Within PET-OMAD-S (machine-learned potential), trigonal ordered InP₀.₅Sb₀.₅ (P3m1, #156) (remark: without LO-TO splitting) is found to have a highest zone-center phonon of 289 cm⁻¹.